Relaxed structures from a DFT study of the As vacancy at the As core of the perfect 60° dislocation in GaAs (F-43m)

They can include metastable forms and reference structures, such as a clean host or a free molecule. Learned potentials proposed many of the starting structures, and made any amorphous part.

The defect in the dipole's cell (As287Ga288, charge +1), relaxed in r2SCAN:
575
Lattice="18.9511 -19.7375 -0.8986 22.6495 19.7375 0.508 0 0 16.0337" pbc="T T T"
As 24.824 -0.432 -0.202
As 23.019 -3.707 0.042
Ga 18.333 -2.892 0.037
Ga 25.326 -2.869 0.038
As 16.09 -3.748 0.124
As 20.639 -16.854 0.194
Ga 23.013 -16.014 0.188
As 23.181 -13.551 0.23
As 25.603 -10.271 0.241
Ga 20.924 -9.449 0.227
As 20.873 -6.989 0.18
As 27.959 -6.923 0.225
Ga 16.269 -6.185 0.235
Ga 23.181 -6.171 0.16
As 30.34 -3.437 0.201
Ga 16.12 -16.03 0.253
As 16.271 -13.576 0.314
Ga 25.543 -12.76 0.253
Ga 18.574 -12.736 0.257
As 18.62 -10.281 0.267
Ga 27.951 -9.443 0.289
Ga 30.302 -5.996 0.285
Ga 11.8 -2.611 0.349
Ga 14.068 -9.474 0.375
As 14.014 -7.051 0.382
As 11.784 -10.279 0.495
Ga 32.882 -2.739 0.492
Ga 9.541 -6.188 0.586
As 40.436 -0.434 0.649
As 7.229 -6.958 0.688
As 9.617 -3.744 0.653
As 33.509 -0.316 0.727
Ga 35.92 0.447 0.68
Ga 5.235 -2.845 0.801
As 36.459 2.873 0.824
As 5.934 -0.449 0.922
Ga 8.485 0.367 0.859
Ga 34.441 7.051 0.946
Ga 1.207 0.445 1.031
Ga 32.136 3.975 0.998
As 32.129 6.365 1.046
As 8.86 2.799 1.094
As 29.901 3.114 1.138
Ga 29.847 10.35 1.141
Ga 27.575 7.106 1.23
As 27.553 9.535 1.239
Ga 11.374 3.46 1.301
As 11.322 5.999 1.278
Ga 13.655 6.909 1.349
As 13.659 9.431 1.29
Ga 22.977 10.285 1.34
Ga 25.349 13.597 1.309
Ga 25.45 3.757 1.417
As 18.402 6.147 1.426
As 25.325 6.206 1.351
Ga 20.709 6.983 1.409
As 20.671 9.443 1.375
Ga 16.001 10.262 1.356
As 23.041 12.743 1.361
As 16.066 12.752 1.355
Ga 18.426 13.553 1.39
As 18.628 16.019 1.447
As 25.551 16.051 1.373
Ga 21.003 16.864 1.448
As 16.255 2.819 1.515
As 23.216 2.868 1.521
Ga 18.556 3.687 1.518
As 14.546 -0.563 1.763
As 21.368 -0.435 1.797
As 28.272 -0.355 1.792
Ga 16.744 0.4 1.755
Ga 23.625 0.428 1.761
Ga 21.799 -2.877 2.017
As 19.523 -3.714 2.06
As 26.607 -3.656 2.086
Ga 28.953 -2.77 2.135
Ga 30.269 0.909 2.067
As 17.198 -16.877 2.243
Ga 19.531 -16.014 2.204
Ga 22.032 -12.727 2.236
As 22.089 -10.263 2.234
Ga 24.42 -9.45 2.235
As 17.419 -7.007 2.241
As 24.389 -6.974 2.18
Ga 19.699 -6.169 2.178
Ga 26.717 -6.138 2.205
Ga 14.972 -2.953 2.167
As 19.704 -13.557 2.254
Ga 15.177 -12.721 2.332
As 29.119 -10.325 2.311
Ga 17.481 -9.453 2.276
As 31.479 -6.893 2.319
As 12.746 -3.798 2.325
As 15.196 -10.286 2.365
Ga 12.867 -6.218 2.38
Ga 10.633 -9.48 2.505
Ga 33.857 -6.126 2.455
As 34.02 -3.64 2.502
As 10.612 -7.07 2.557
Ga 36.457 -2.863 2.557
Ga 6.093 -6.181 2.714
Ga 8.505 -3.042 2.718
As 36.977 -0.43 2.672
Ga 39.359 0.425 2.659
As 6.203 -3.748 2.798
Ga 32.576 0.733 2.773
Ga 35.46 3.796 2.847
As 35.536 6.22 2.928
As 9.177 -0.691 2.983
As 2.373 -0.417 2.977
Ga 4.804 0.422 2.964
As 33.171 3.091 2.969
As 5.224 2.865 3.069
Ga 7.655 3.616 3.115
Ga 30.995 7.134 3.069
As 30.967 9.54 3.122
Ga 28.76 3.914 3.159
As 7.762 6.109 3.154
As 28.719 6.324 3.216
Ga 10.14 6.883 3.258
As 24.12 9.465 3.336
Ga 12.49 10.311 3.273
Ga 26.403 10.32 3.258
As 26.445 12.757 3.298
As 12.689 2.715 3.372
As 26.598 2.92 3.428
As 14.885 6.125 3.383
As 21.884 6.165 3.419
Ga 17.211 6.969 3.418
Ga 24.163 7.016 3.357
As 17.184 9.445 3.371
Ga 19.513 10.266 3.38
As 19.581 12.732 3.389
Ga 21.913 13.569 3.375
As 22.127 16.028 3.43
Ga 24.472 16.895 3.391
Ga 15.004 3.643 3.475
Ga 22.041 3.71 3.509
Ga 13.234 0.267 3.605
As 19.767 2.859 3.551
Ga 27.043 0.503 3.744
As 17.924 -0.443 3.808
As 24.822 -0.429 3.811
Ga 20.179 0.417 3.773
Ga 25.325 -2.867 4.048
As 23.017 -3.704 4.051
Ga 18.357 -2.878 4.054
As 20.654 -16.858 4.189
Ga 23.03 -16.031 4.183
As 23.189 -13.563 4.23
As 25.607 -10.278 4.245
Ga 20.923 -9.446 4.236
As 20.873 -6.986 4.19
As 27.96 -6.925 4.232
Ga 23.181 -6.168 4.169
As 16.128 -3.766 4.164
As 30.34 -3.438 4.209
Ga 16.118 -16.027 4.259
As 16.27 -13.572 4.322
Ga 25.552 -12.769 4.255
Ga 18.573 -12.732 4.264
As 18.619 -10.276 4.276
Ga 27.954 -9.446 4.296
Ga 16.275 -6.202 4.256
Ga 30.303 -5.997 4.293
Ga 14.061 -9.458 4.376
As 14.005 -7.031 4.375
Ga 11.684 -3.044 4.387
As 11.186 -0.672 4.394
As 11.777 -10.263 4.488
Ga 32.881 -2.74 4.5
Ga 9.472 -6.342 4.596
As 40.47 -0.434 4.632
As 7.164 -7.035 4.7
As 9.482 -3.957 4.696
As 33.505 -0.316 4.733
Ga 35.915 0.447 4.685
Ga 5.2 -2.852 4.832
As 36.459 2.872 4.829
Ga 34.438 7.063 4.946
As 5.79 -0.442 5.016
Ga 1.261 0.438 4.992
Ga 8.219 0.374 4.996
Ga 32.136 3.978 5.004
As 8.849 2.777 5.131
As 29.901 3.114 5.144
As 32.128 6.37 5.05
Ga 27.561 7.082 5.239
As 27.523 9.503 5.248
Ga 29.814 10.293 5.15
Ga 11.379 3.47 5.319
As 11.323 6.01 5.292
As 13.661 9.446 5.302
Ga 22.979 10.286 5.349
Ga 25.343 13.595 5.319
Ga 25.443 3.747 5.426
As 18.409 6.156 5.436
As 25.312 6.193 5.359
Ga 13.659 6.929 5.361
Ga 20.715 6.987 5.42
As 20.674 9.447 5.384
Ga 16.007 10.273 5.366
As 23.037 12.743 5.37
As 16.07 12.761 5.364
Ga 18.432 13.559 5.396
As 18.637 16.024 5.449
As 25.528 16.047 5.387
Ga 21.016 16.868 5.442
As 16.261 2.841 5.523
As 23.208 2.862 5.53
Ga 18.563 3.693 5.532
As 14.461 -0.523 5.723
As 21.364 -0.437 5.819
As 28.273 -0.355 5.801
Ga 16.696 0.4 5.763
Ga 23.622 0.425 5.778
Ga 21.803 -2.879 6.033
As 19.527 -3.712 6.079
As 26.61 -3.658 6.094
Ga 14.943 -2.927 6.133
Ga 28.955 -2.771 6.144
Ga 30.27 0.91 6.078
As 17.2 -16.879 6.244
Ga 19.534 -16.021 6.2
Ga 22.034 -12.731 6.234
As 22.091 -10.266 6.237
Ga 24.422 -9.452 6.238
As 24.39 -6.976 6.186
Ga 19.699 -6.169 6.19
Ga 26.72 -6.14 6.214
As 19.706 -13.562 6.255
Ga 15.174 -12.716 6.339
As 29.12 -10.323 6.324
Ga 17.48 -9.456 6.289
As 17.421 -7.011 6.261
As 31.48 -6.891 6.329
As 15.191 -10.278 6.369
Ga 12.871 -6.271 6.41
As 12.758 -3.86 6.393
Ga 10.633 -9.514 6.52
Ga 33.859 -6.124 6.465
As 34.022 -3.638 6.508
As 10.609 -7.114 6.571
Ga 36.461 -2.862 6.56
Ga 39.369 0.423 6.643
Ga 6.072 -6.205 6.729
Ga 8.467 -3.083 6.748
As 36.984 -0.43 6.669
As 6.167 -3.772 6.821
Ga 32.578 0.734 6.782
Ga 35.461 3.797 6.851
As 35.535 6.222 6.927
As 2.297 -0.415 7.008
Ga 4.677 0.439 7.008
As 33.171 3.092 6.975
As 9.072 -0.716 7.064
As 5.208 2.867 7.087
Ga 7.649 3.63 7.128
Ga 30.992 7.119 7.08
As 30.96 9.522 7.131
Ga 28.757 3.905 7.168
As 7.757 6.116 7.17
As 28.714 6.313 7.225
Ga 10.137 6.887 7.27
As 24.111 9.457 7.347
Ga 12.489 10.315 7.286
Ga 26.392 10.307 7.269
As 26.425 12.744 7.311
As 12.669 2.713 7.388
As 26.594 2.914 7.436
As 14.878 6.124 7.393
As 21.879 6.159 7.43
Ga 17.208 6.967 7.426
Ga 24.158 7.007 7.369
As 17.18 9.443 7.38
Ga 19.51 10.264 7.388
As 19.575 12.729 7.398
Ga 21.904 13.565 7.383
As 22.106 16.024 7.44
Ga 24.442 16.89 7.404
Ga 14.993 3.643 7.481
Ga 22.038 3.703 7.521
Ga 13.167 0.266 7.616
As 19.762 2.857 7.565
As 17.878 -0.441 7.821
As 24.823 -0.434 7.822
Ga 20.15 0.413 7.785
Ga 27.043 0.499 7.754
As 23.023 -3.709 8.061
Ga 18.337 -2.876 8.06
Ga 25.329 -2.871 8.057
As 20.636 -16.857 8.197
Ga 23.009 -16.013 8.186
As 23.182 -13.551 8.238
Ga 20.925 -9.454 8.242
As 20.876 -6.992 8.197
As 27.962 -6.927 8.243
Ga 23.183 -6.173 8.177
As 16.094 -3.739 8.156
As 30.343 -3.438 8.218
Ga 16.121 -16.032 8.264
As 16.27 -13.575 8.327
Ga 25.544 -12.757 8.263
Ga 18.576 -12.743 8.27
As 18.621 -10.288 8.282
As 25.604 -10.27 8.254
Ga 27.954 -9.449 8.31
Ga 16.262 -6.187 8.262
Ga 30.304 -5.998 8.304
Ga 14.065 -9.475 8.395
As 14.005 -7.05 8.406
Ga 11.644 -3.043 8.412
As 11.122 -0.679 8.449
As 11.783 -10.291 8.498
Ga 32.886 -2.739 8.508
Ga 9.465 -6.382 8.603
As 40.422 -0.437 8.644
As 7.153 -7.055 8.71
As 9.464 -3.998 8.707
As 33.515 -0.315 8.74
Ga 35.929 0.448 8.69
Ga 5.156 -2.862 8.843
As 36.459 2.875 8.836
As 5.691 -0.442 9.036
Ga 1.183 0.447 9.004
Ga 8.103 0.352 9.017
Ga 32.136 3.971 9.012
Ga 34.442 7.042 8.956
As 8.804 2.749 9.147
As 32.128 6.36 9.059
As 29.902 3.108 9.152
Ga 27.556 7.071 9.247
Ga 29.808 10.274 9.158
Ga 11.335 3.442 9.334
As 11.31 5.991 9.306
As 13.655 9.435 9.313
As 27.516 9.492 9.258
Ga 25.324 13.584 9.33
Ga 25.44 3.74 9.436
As 18.397 6.145 9.446
As 25.307 6.185 9.369
Ga 13.648 6.914 9.374
Ga 20.705 6.977 9.43
As 20.663 9.438 9.394
Ga 16.001 10.265 9.377
Ga 22.968 10.277 9.359
As 23.022 12.734 9.38
As 16.064 12.754 9.374
Ga 18.425 13.553 9.406
As 25.494 16.037 9.4
As 16.238 2.831 9.534
As 23.204 2.857 9.541
Ga 18.548 3.68 9.544
As 18.624 16.019 9.459
Ga 20.998 16.862 9.454
As 14.368 -0.519 9.786
As 21.352 -0.443 9.823
As 28.277 -0.359 9.807
Ga 16.643 0.387 9.788
Ga 23.613 0.419 9.783
Ga 21.8 -2.884 10.035
As 19.525 -3.718 10.076
As 26.611 -3.659 10.103
Ga 14.933 -2.916 10.148
Ga 30.275 0.903 10.08
Ga 19.531 -16.022 10.216
Ga 22.032 -12.732 10.247
As 22.09 -10.267 10.248
Ga 24.419 -9.451 10.249
As 24.391 -6.976 10.195
Ga 19.7 -6.174 10.194
Ga 26.72 -6.14 10.221
Ga 28.956 -2.772 10.153
As 17.197 -16.88 10.256
As 19.705 -13.565 10.267
Ga 15.177 -12.726 10.349
As 29.117 -10.339 10.337
Ga 17.481 -9.463 10.291
As 17.421 -7.016 10.255
As 31.477 -6.899 10.34
As 15.194 -10.29 10.384
Ga 12.859 -6.266 10.429
As 12.742 -3.842 10.408
Ga 10.639 -9.542 10.526
Ga 33.855 -6.13 10.476
As 34.02 -3.642 10.52
As 10.613 -7.147 10.571
Ga 36.458 -2.864 10.574
Ga 6.058 -6.226 10.735
Ga 8.425 -3.138 10.742
As 36.98 -0.432 10.687
Ga 39.362 0.422 10.67
As 6.127 -3.794 10.824
Ga 32.583 0.732 10.788
Ga 35.462 3.795 10.864
As 35.535 6.219 10.945
As 2.222 -0.413 11.009
Ga 4.566 0.464 10.992
As 33.171 3.091 10.986
As 8.852 -0.74 11.086
As 5.172 2.875 11.088
Ga 7.611 3.637 11.129
Ga 30.992 7.111 11.088
As 30.961 9.511 11.139
Ga 28.758 3.9 11.176
As 7.742 6.119 11.175
As 28.714 6.307 11.233
Ga 10.129 6.863 11.29
Ga 12.485 10.302 11.299
Ga 26.383 10.296 11.277
As 26.411 12.731 11.319
As 12.627 2.704 11.435
As 26.596 2.911 11.444
As 14.862 6.103 11.409
As 21.872 6.151 11.44
Ga 17.195 6.95 11.438
Ga 24.152 7 11.377
As 17.171 9.429 11.391
As 24.102 9.448 11.356
Ga 19.501 10.253 11.399
As 19.566 12.721 11.409
Ga 21.895 13.558 11.395
Ga 24.419 16.885 11.418
Ga 14.978 3.619 11.503
Ga 22.029 3.695 11.53
As 22.089 16.018 11.452
As 19.751 2.848 11.575
As 17.864 -0.456 11.828
As 24.825 -0.436 11.823
Ga 13.188 0.305 11.783
Ga 20.136 0.404 11.788
Ga 27.045 0.497 11.758
As 16.114 -3.768 12.135
As 23.019 -3.71 12.067
Ga 18.346 -2.886 12.061
Ga 25.326 -2.873 12.063
As 20.635 -16.857 12.215
Ga 23.006 -16.019 12.208
As 20.875 -6.992 12.204
Ga 23.182 -6.173 12.184
As 30.342 -3.438 12.227
Ga 16.121 -16.034 12.277
As 16.272 -13.579 12.338
As 23.18 -13.554 12.252
Ga 25.54 -12.757 12.275
Ga 18.575 -12.74 12.28
As 18.62 -10.284 12.291
As 25.602 -10.27 12.264
Ga 20.924 -9.453 12.251
Ga 27.951 -9.445 12.315
As 27.96 -6.925 12.25
Ga 16.27 -6.207 12.26
Ga 30.303 -5.997 12.312
Ga 14.063 -9.474 12.404
As 14.006 -7.048 12.415
As 11.779 -10.278 12.523
Ga 11.618 -3.102 12.451
Ga 32.883 -2.74 12.518
As 10.925 -0.723 12.461
Ga 9.47 -6.445 12.601
As 7.15 -7.071 12.711
As 9.454 -4.071 12.673
As 40.432 -0.437 12.671
Ga 35.922 0.446 12.704
Ga 5.138 -2.87 12.85
As 33.511 -0.317 12.751
As 36.46 2.872 12.848
As 5.529 -0.43 13.013
Ga 7.854 0.335 13.03
Ga 1.201 0.445 13.049
Ga 32.137 3.974 13.024
Ga 34.44 7.051 12.974
As 8.728 2.711 13.132
As 32.128 6.364 13.073
As 29.901 3.113 13.164
Ga 29.805 10.262 13.164
As 11.29 5.94 13.329
Ga 27.556 7.068 13.254
As 13.647 9.41 13.324
As 27.514 9.487 13.264
Ga 25.323 13.581 13.341
Ga 11.288 3.359 13.414
Ga 25.442 3.74 13.442
As 25.308 6.184 13.376
Ga 13.627 6.876 13.397
Ga 20.7 6.97 13.441
As 20.661 9.431 13.403
Ga 15.99 10.249 13.388
Ga 22.966 10.273 13.37
As 16.06 12.743 13.384
As 23.021 12.73 13.391
Ga 18.42 13.547 13.418
As 25.482 16.033 13.411
As 16.227 2.801 13.548
As 23.208 2.856 13.546
As 18.39 6.131 13.455
As 18.623 16.015 13.473
Ga 20.997 16.861 13.473
Ga 18.537 3.668 13.558
As 14.369 -0.557 13.848
As 21.366 -0.445 13.816
As 28.275 -0.356 13.816
Ga 16.633 0.363 13.801
Ga 23.622 0.419 13.784
Ga 21.798 -2.885 14.043
As 19.522 -3.719 14.086
As 26.609 -3.658 14.11
Ga 14.94 -2.962 14.103
Ga 30.272 0.908 14.093
Ga 19.531 -16.019 14.232
As 24.389 -6.975 14.205
Ga 19.7 -6.173 14.201
Ga 26.718 -6.139 14.23
Ga 28.954 -2.771 14.16
As 17.197 -16.88 14.269
As 19.704 -13.561 14.278
Ga 22.031 -12.729 14.259
As 22.089 -10.265 14.258
As 29.115 -10.326 14.34
Ga 17.482 -9.459 14.302
Ga 24.419 -9.45 14.259
As 17.421 -7.013 14.267
As 31.477 -6.895 14.346
Ga 15.178 -12.725 14.357
As 15.196 -10.29 14.39
Ga 12.862 -6.262 14.438
As 12.746 -3.841 14.44
Ga 33.855 -6.128 14.482
As 34.019 -3.641 14.528
Ga 10.635 -9.508 14.555
As 10.609 -7.103 14.608
Ga 36.457 -2.863 14.584
Ga 6.095 -6.189 14.736
Ga 8.522 -3.066 14.671
As 9.291 -0.716 14.655
As 36.978 -0.431 14.699
Ga 39.361 0.423 14.686
As 6.211 -3.752 14.801
Ga 32.579 0.732 14.799
Ga 35.462 3.794 14.873
As 33.172 3.09 14.996
As 35.537 6.217 14.954
As 2.268 -0.414 15.057
Ga 4.641 0.448 15.086
As 5.183 2.874 15.113
Ga 7.619 3.64 15.129
Ga 30.994 7.124 15.101
Ga 28.759 3.909 15.187
As 7.745 6.123 15.186
As 28.717 6.318 15.243
As 30.964 9.529 15.152
Ga 10.129 6.884 15.286
Ga 12.486 10.308 15.301
Ga 26.401 10.315 15.286
As 26.444 12.754 15.323
As 14.828 6.007 15.414
As 21.883 6.159 15.446
Ga 17.164 6.905 15.444
Ga 24.163 7.011 15.385
As 17.158 9.399 15.398
As 24.119 9.461 15.364
Ga 19.491 10.239 15.407
As 19.564 12.712 15.417
Ga 21.895 13.555 15.406
Ga 24.433 16.887 15.441
As 12.546 2.388 15.459
As 26.597 2.917 15.453
Ga 14.887 3.469 15.513
Ga 22.041 3.704 15.535
As 22.098 16.017 15.467
As 19.767 2.852 15.578
As 17.912 -0.454 15.814
Ga 20.169 0.408 15.781
Ga 27.044 0.501 15.767
Ga 12.934 -0.292 15.885
